With r2SCAN, we obtain for Mg-Ta co-doped wurtzite AlN with 16.7% Mg and 8.33% Ta on the cation sites ((0001) film at -3% biaxial strain, one quasi-random Al36Mg8Ta4N48 cell, uniform polarization reversal through the layered hexagonal structure) (remark: the same calculation in r2SCAN+rVV10 missed its lab check; real films switch at far lower fields) an ideal coercive field from the steepest point of the switching energy profile, forward of 44.4 MV/cm and an ideal coercive field from the steepest point of the switching energy profile, backward of 42.5 MV/cm.

Calculations on the O⁻ + Fe(OH)2⁺ ion-pair channel of gas-phase FeO(OH)2 under electron impact with r²SCAN-D4//ωB97X-D3(BJ) (remark: not checked against measurements; the double hybrid and the other functionals disagree) yield a thermodynamic threshold (T = 0 K) of 11.02 eV.

With HSE06, we obtain for a Tc interstitial (Tc_i) in diamond cubic Si (in its lowest form at each charge) a ΔEf (q = 0) at a hydrostatic volume change ΔV/V0 = -1.5% of 11 meV, a ΔEf (q = 0) at a hydrostatic volume change ΔV/V0 = +1.5% of -9 meV, a strain-induced change in formation energy of the defect in charge state 0, most favourable orientation, (001) biaxial strain of -2% of -20 meV, a strain-induced change in formation energy of the defect in charge state 0, most favourable orientation, (001) biaxial strain of +2% of -43 meV, a ΔE_form (-1% strain, uniaxial stress ∥ [110], q = 0, most stable orientation) of -5 meV and a ΔE_form (+1% strain, uniaxial stress ∥ [110], q = 0, most stable orientation) of -12 meV.

With r²SCAN+rVV10//rev-vdW-DF2, we obtain for the reaction Ti(N(CH3)2)4* → Ti(CH3NCH2)(N(CH3)2)3* + H* on Si-terminated TiSi(210) (axes b < c < a) (remark: the same calculation in rev-vdW-DF2 missed its lab check) a transition-state energy relative to the adsorbed reactant of 0.75 eV and a transition-state energy referenced to the vapor-phase reactant of -1.30 eV.

With r²SCAN+rVV10, we obtain for a shorted parallel-plate capacitor made of (0001)-oriented WZ AlN and (111)-oriented, niobium-terminated NbN electrodes (8 cation planes thick, rock-salt NbN strained to fit the film, abrupt single-domain model, at the interface that the polarization points away from) (remark: not checked against measurements; an electrode reconstructed) an out-of-plane separation Δz between the film's outermost cations and the electrode's terminating plane of 2.66 Å, a rumpling of the electrode's first atomic plane of 0.00 Å, a Bader charge per unit area of the electrode half nearer the interface of 4.94 e/nm², a mean QTAIM charge of the outermost N atoms in the film of -2.23 e and a maximum height of the film's N atoms above its outermost cation plane of 0.54 Å.

With HISS, we obtain for O interstitial in amorphous InGaZnO4 (at a site where it rests at charge 0 as a peroxide ion, with O bonded to Ga at 2.05 Å, and O bonded to In at 2.15 Å, In at 2.21 Å, In at 2.65 Å, Fermi level at the conduction band minimum, against ½O2) (remark: a learned potential made the glass; not checked against measurements, and a related check on crystals missed; one site in one model) a formation energy at charge 0 of 1.05 eV and a formation energy at charge -2 of -1.38 eV.

With r2SCAN, we obtain for Cu at the (11-22)[1-100] symmetric tilt grain boundary in hcp Ru (one solute atom per 0.95 nm²) (remark: only its sign was checked against measurements; the host has moments that may be an artifact) a solute-induced change in the work of separation per solute atom in the Rice-Wang model, lowest-energy site on either fracture surface (negative = embrittling) of -0.96 eV and a change in work of separation per unit area (solute at its most stable site on either fracture surface) of -0.16 J/m2.

With r²SCAN+rVV10//rev-vdW-DF2, we obtain for MoOCl4* → MoCl4* + O* on Si-terminated tetragonal MoSi2(112) with 12.1 O/nm² preadsorbed (1.24 nm² cell) (remark: the same calculation in rev-vdW-DF2 missed its lab check on clean surfaces' barriers; the surface itself rearranges; an adsorbed state may be short-lived; it may split as it lands; the layer has a lower arrangement that the search missed; the barrier may be too high, as the path starts above the reactants' lowest state; may include a further rebuilding of the surface) a transition-state energy relative to the adsorbed reactant of 2.53 eV.

With r²SCAN+rVV10, we obtain for a free-standing (100) film of 6 cation layers cut from monoclinic (P21/c) Hf0.5Zr0.5O2 (Hf and Zr in alternate planes, with 2 NH3 taken up on each face per 27 Å² cell) (remark: not checked against measurements; sensitive to the arrangement of H; the k-mesh can miss a band edge) an ionisation energy (mean of both faces) of 4.51 eV.

With scalar-relativistic r²SCAN, we obtain for an isolated system of one neutral boron atom and one neutral magnesium atom (lowest electronic state found, relative to the separate atoms) (remark: not checked against measurements) an interaction energy at a separation of 0.07 Å of 7903.3 eV, an interaction energy at a separation of 0.1 Å of 4722.7 eV, an interaction energy at a separation of 0.125 Å of 3321.1 eV, an interaction energy at a separation of 0.15 Å of 2444.9 eV, an interaction energy at a separation of 0.2 Å of 1467.9 eV and an interaction energy at a separation of 0.25 Å of 980.2 eV.

Calculations on Si-H oxidation of SiF3-H by HO2⁻(aq) (3 further explicit waters, etchant at 1 mol/L, multistep oxidation) with ωB97M-V/C-PCM//B3LYP-D4 (remark: this method missed its lab check; probably too high, as this functional overestimates saddles with a long O-O bond) yield a Gibbs free energy of activation ΔG‡ at 25 °C for the greatest climb from the reactants or any previously reached minimum (whether or not on the path) of 88.5 kJ mol⁻¹ and a lg(k/s⁻¹) per bond from Eyring theory at 25 °C and c(etchant) = 1 mol/L of -2.7.

With ωB97M-V//PBE0-D3(BJ), we obtain for the gas-phase reaction CHBr3 → CHBr2 + Br a bond dissociation enthalpy (BDE) at 298 K of 242.7 kJ mol⁻¹, a reaction free energy at 298 K and 1 bar of 198 kJ mol⁻¹, a reaction free energy at 500 K and 1 bar of 168 kJ mol⁻¹ and a reaction free energy at 700 K and 1 bar of 137 kJ mol⁻¹.

With ωB97M-V//ωB97X-D3(BJ), we obtain for the gas-phase dissociation RhCp(CO)(PMe3)⁻ → Rh(CO)(PMe3)⁻ + Cp (remark: not checked against measurements; the ion is at best metastable; a dipole-bound anion wouldn't show in this basis) an E_diss at 0 K of 2.67 eV.

Calculations on a vacancy of Zr in monoclinic ZrO2 (P21/c) (net spin 1 μB at charge -1 and 0 μB at charge -2, in a metastable form at charge -1) with HSE06 (remark: one charge is never the lowest (negative U); such energies were too low in their lab check) yield a vertical PL energy, conduction band electron captured by the defect at q = -1 of 1.62 eV and a vertical electron photoionization energy of the defect in charge state -2 of 4.75 eV.

With r2SCAN, we obtain for AuMg3 (P-3c1, #165) (r2SCAN structure) an average Fermi velocity of 9.65 ×10⁵ m/s.

With r2SCAN, we obtain for N_i in an Pt(111)/a-HfO2/Pt(111) stack (0.9 Å from the electrode's outer plane at interface 1, 9.9×10¹³ per cm²) (remark: one site in one model) a number of electrons transferred from the defect to the electrode (Bader) of -0.92, a d(N–Pt), shortest bond of the N atom of 1.96 Å and a Q_Bader(N) of -0.94 e.

With ωB97M-V/SMD//B3LYP-D4, we obtain for the aqueous cleavage of the Ga-O bond of Ga(OH)2(H2O)-OGa(OH)2(H2O) (a cluster model of Ga2O3) by acid hydrolysis with H3O⁺ (3 further explicit waters, etchant at 1 mol/L, hydrolysis) (remark: this method missed its lab check; the change with temperature is unreliable; the metal has fewer neighbors than in many solids, so may react far more easily than its film; the metal may hold too few waters; ωB97M-V's barriers on metals are below measured ones; forms with a further bridge, which can be much lower, were left out) a largest free energy barrier at 80 °C measured from the reactants or any preceding minimum of 36.9 kJ mol⁻¹, a lg(k/s⁻¹) per bond from Eyring theory at 80 °C and c(etchant) = 1 mol/L of 7.4, a largest free energy barrier at 160 °C measured from the reactants or any preceding minimum of 54.1 kJ mol⁻¹ and a lg(k/s⁻¹) per bond from Eyring theory at 160 °C and c(etchant) = 1 mol/L of 6.4.

With r2SCAN, we obtain for 4H-SiC (P63mc) with Sn on 1.56% of the C sites (7.6×10²⁰ cm⁻³) (periodic array of neutral dopants, site beside 4 Si (hexagonal), at the undoped r2SCAN lattice, site symmetry 3m, no spin-orbit coupling) (remark: not checked against measurements; another form is close in energy, and other methods may prefer it) a change in energy on doping of the lowest level arising from the conduction band edge splitting of -0.185 eV, a spectral weight carried by the lowest level arising from the conduction-band-edge splitting of 28 %, a ΔE of the second-lowest split CBM level (doped minus undoped) of 0.029 eV and a spectral weight of the second-lowest sublevel of the split CBM of 68 %.

With ωB97M-V//ωB97X-D3(BJ), we obtain for gaseous AsOI (name: iodooxoarsenic) (remark: not checked against measurements) a vertical ionisation energy (VIE) of 9.93 eV, an adiabatic ionisation potential (AIP) of 9.43 eV and an adiabatic EA of 2.00 eV.

Calculations on the reaction SiClN(C(CH3)(NCH3))(CH3)* → Me-amd* + SiCl* on Si-terminated IrSi(011) (axes b < a < c) (Me-amd: N,N'-dimethylacetamidinate) with r²SCAN+rVV10//rev-vdW-DF2 (remark: not checked against measurements) yield a reaction energy at infinite separation of the adsorbed species of 0.54 eV.

With HISS, we obtain for O-vacancy defect in a-In-Ga-Zn-O of metal composition In:Ga:Zn = 1:3:2 (atomic) (remark: a learned potential made the glass; not checked against measurements) a standard deviation over samples of the long-range migration barrier from the deepest site, charge +2 of 0.28 eV.

Calculations on the oxidative attack of H2O2 on the Ge–Si bond of the Ge(SiH3)F2–SiH3 cluster model of SiGe in water (3 further explicit waters, etchant at 1 mol/L, multistep oxidation) with ωB97M-V/SMD//B3LYP-D4 (remark: this method missed its lab check; the change with temperature is unreliable; ωB97M-V's barriers for Ge and SiGe are far above those from measured etch rates) yield a largest free energy barrier at 80 °C measured from the reactants or any preceding minimum of 83.6 kJ mol⁻¹ and a lg(k/s⁻¹) per bond from Eyring theory at 80 °C and c(etchant) = 1 mol/L of 0.5.

Calculations on an isolated system of one neutral argon atom and one neutral mercury atom (lowest electronic state found, classical scattering by the repulsive part of the potential, by centre-of-mass energy) with scalar-relativistic MP2 (remark: not checked against measurements) yield a momentum-transport cross section for collisions at 100 eV of 4.59 Å², a momentum-transport cross section for collisions at 300 eV of 2.79 Å² and a momentum-transport cross section for collisions at 1000 eV of 1.52 Å².

With r²SCAN-D4//ωB97X-D3(BJ), we obtain for dissociative electron attachment to gas-phase SiHFBr2 yielding F⁻ and SiHBr2 (remark: not checked against measurements) a thermodynamic threshold (T = 0 K) of 3.04 eV.